DFT results

Compound & Symmetry & Case & Functional & Remark & Result \\
\hline
V$_{2}$P$_{4}$S$_{13}$ & #2 & (011) facet, 2 S termination above 2 S and S, from the bulk band edges & HSE & - & ionization potential 6.90 eV \\
zircon-type HoVO$_{4}$ & - & (101) facet, Ho termination above 2 O, from the bulk band edges & r²SCAN & 4f levels left out & electron affinity χ 2.78 eV \\
SrS$_{2}$ & #140 & (101) facet, a half layer of Sr termination above S, from the bulk band edges & r²SCAN & - & ionization potential 3.61 eV \\
Sr$_{8}$Mn$_{2}$FeN$_{8}$ & #12 & (010) facet, Sr$_{8}$Mn$_{2}$FeN$_{8}$ termination above Sr$_{8}$Mn$_{2}$FeN$_{8}$ & r²SCAN & - & E$_{surf}$ 0.72 J m⁻² \\
Y5Ge6 & Cmmm & (110) surface, ending in Ge over Y, Ge and Y & r²SCAN & - & electron work function 3.55 eV \\
Mg$_{2}$GeSe$_{4}$ & #62 & point defect $\mathrm{Se_{Ge}}$ & r2SCAN with HSE06 band edges & further charges may be stable & emission linewidth at 300 K for hole capture by the -1 charge state 0.51 eV \\
Bi$_{3}$In$_{5}$S$_{12}$ & #12 & point defect $\mathrm{H_{i}}$, in the growth that favours it most & r2SCAN with HSE06 band edges & further charges may be stable & defect formation energy at the valence band maximum (q = +1) -0.72 eV; defect formation energy at the valence band maximum (q = -1) 3.45 eV \\
Li4InAsO6 & C2 & Mg on Li's site, site 2b at 0 0.82 0.5, in the growth that favours it most & r2SCAN with HSE06 band edges & - & defect formation energy at the valence band maximum (q = +1) -2.66 eV; defect formation energy at the valence band maximum (q = -1) 5.39 eV \\
fct CoPt & - & dilute Zr solute & r²SCAN & it replaces Co; with a chemical potential of -0.1 eV for the replaced atom & solution energy E$_{sol}$ (elemental solute reference) -2.46 eV \\
Ca2RhPtZn & Imm2 & (110) surface, ending in Zn over Ca and, on the other side, ending in Ca over RhPt & r²SCAN & - & mean surface excess energy per unit area 1.13 J m⁻²; half the trace of the mean surface stress tensor (tensile positive) 1.7 N/m \\
fluorite-type CuAl$_{2}$ & #225 & (111) facet, Al termination above Cu & r²SCAN & - & E$_{surf}$ 1.42 J m⁻² \\
CaS3O10 & P21/c & (001) surface, ending in O (out of 3 O) over O, S, O, 2 O (out of 3 O), SO, O, O, CaO2, 2 S, CaO2, O, O, SO, 3 O, O, S, O, O, S, O, 3 O, SO and 2 O & r²SCAN & - & energy of occupied surface states above the valence band maximum 0.32 eV; mean of the two principal surface stresses (tension positive) 0.4 N/m \\
Ba$_{3}$SiN$_{3}$ & #64 & - & r2SCAN+rVV10 & - & exfoliation energy normalised by in-plane area 38.3 meV/Å^2; energy per atom required to isolate a layer from the bulk 85 meV/atom; E$_{exf}$ (lower-energy stacking) 38.5 meV/Å^2; density of states D(E$_{F}$) of the free-standing layer 0.25 per eV per atom; monolayer work function 2.82 eV \\
Ba$_{2}$Ag$_{2}$NiO$_{2}$Se$_{2}$ & #139 & neutral point defect $\mathrm{Va_{O}}$, O-rich & r²SCAN & - & energy of formation 3.11 eV \\
Na$_{2}$Cu$_{2}$ZrS$_{4}$ & #12 & point defect $\mathrm{Va_{Na}}$, in the growth that favours it most & r2SCAN with HSE06 band edges & further charges may be stable & defect formation energy at the valence band maximum (q = -1) 0.67 eV \\
FeCrO$_{3}$ & #148 & (0001) facet, Fe termination above 3 O, from the bulk band edges & r2SCAN+U & - & ionization potential 4.90 eV \\
LaAlO3 & R-3c & Zr migration by the interstitial mechanism, rhombohedral, charge +4 & HSE & In r2SCAN a form with the displaced host atom further from the guest, or the host further rearranged, lies up to 0.5 eV below the lowest compact form & ΔE$_{m}$ for 3D migration 3.19 eV \\
GdBiO$_{2}$I$_{2}$ & #99 & - & HSE & - & theoretical E$_{g}$ (monolayer) 2.66 eV \\
mcbirneyite (Cu$_{3}$V$_{2}$O$_{8}$) & - & (010) facet, a half layer of Cu termination above O & r²SCAN & - & energy of occupied surface states above the valence band maximum 0.23 eV; unoccupied surface-state depth (E$_{c}$ − E$_{ss}$) 0.49 eV; mean of the two principal surface stresses (tension positive) -0.1 N/m \\
CdZnSe$_{2}$ & #156 & point defect $\mathrm{Li_{Zn}}$, in the growth that favours it most & r2SCAN+rVV10 with HSE06 band edges & - & defect formation energy at the valence band maximum (q = 0) 0.74 eV; defect formation energy at the valence band maximum (q = -1) 0.85 eV \\
Ca$_{5}$SeS$_{4}$ & #12 & point defect $\mathrm{N_{S}}$, site 4i at 0.2 0 0.3 & r2SCAN with HSE06 band edges & - & 0–0 transition energy for electron capture starting from charge state 0 2.06 eV; reorganization energy for electron capture by the q = 0 defect 0.77 eV; mean phonon energy ħω for electron capture at q = 0 27 meV; lower bound on the Huang–Rhys factor S for electron capture in charge state 0 28.3; classical energy barrier to non-radiative electron capture by the defect in charge state 0 0.53 eV; luminescence peak if a centre of charge 0 captures an electron radiatively 1.28 eV \\
alpha-MoO$_{3}$ & #62 & point defect $\mathrm{Cl_{O}}$, site 4c at 0.23 0.25 0.03, in equilibrium with the phases into which the crystal would decompose & r2SCAN+rVV10 with HSE06 band edges & further charges may be stable & defect formation energy at mid-gap 1.34 eV \\
CaSn$_{2}$O$_{3}$ & #62 & (010) facet, Sn termination above O, from the bulk band edges & HSE & - & electron affinity χ 3.04 eV \\
La2Ni7 & R-3m & (01-12) surface, ending in 2 Ni over LaNi2 & r²SCAN & - & electron work function 3.48 eV \\
InGaZnO$_{4}$ & #10 & $\mathrm{Sb_{i}}$ diffusion, ordered crystalline, triply positive & HSE & In r2SCAN a form with the displaced host atom further from the guest, or the host further rearranged, lies up to 0.3 eV below the lowest compact form & migration barrier E$_{m}$ in the [0 1 0] direction 1.50 eV \\
Ag$_{2}$In$_{2}$Te$_{3}$S & #5 & (20$\bar{1}$) facet, Te termination above In, from the bulk band edges & r2SCAN+rVV10 & - & electron affinity χ 4.69 eV \\
Cs$_{5}$BiMo$_{4}$O$_{16}$ & #15 & point defect $\mathrm{Pr_{Bi}}$, in the growth that favours it most & r2SCAN with HSE06 band edges & further charges may be stable & defect formation energy at mid-gap 0.20 eV \\
Ag2SnSeS2 & Cmc21 & Se vacancy & r2SCAN+rVV10 with HSE06 band edges & further charges may be stable & zero-phonon line for hole capture in charge state -1 0.83 eV; E$_{rel}$ (h⁺ capture at q = -1) 0.15 eV; average phonon energy ⟨ħω⟩ for hole trapping at a defect of charge -1 16 meV; lower-bound estimate of the Huang–Rhys parameter S for hole trapping in charge state -1 9.5; crossing-point barrier for nonradiative multiphonon hole capture by the center in charge state -1 0.76 eV; peak photon energy emitted if hole capture by the -1 charge state is radiative 0.68 eV \\
Ba2B10O17 & P-1 & - & r²SCAN & - & E$_{hull}$ 0.0 meV/atom; E$_{coh}$ per atom 6.71 eV/atom; density 3.47 g/cm³ \\
Bi$_{3}$B$_{5}$O$_{12}$ & #62 & point defect $\mathrm{H_{i}}$ & DD-RSH-CAM & - & trap level E$_{t}$ − E$_{v}$ (+1/−1) 4.21 eV; trap depth E$_{c}$ − E$_{t}$ (+1/−1) 1.70 eV \\
LiDyP$_{4}$O$_{12}$ & #15 & (110) facet, a half layer of P$_{2}$O$_{4}$ termination above O, from the bulk band edges & r²SCAN & 4f levels left out & ionization potential 8.63 eV \\
Si & Fd-3m & In migration by the vacancy mechanism, diamond-cubic, on Si's site, paired with a vacancy of Si, charge -1 & HSE & In r2SCAN, at the lowest form, the triplet lies only +0.02 eV from the closed shell before it relaxes, and it has a path only in the smaller cell & ΔE$_{m}$ for 3D migration 2.27 eV \\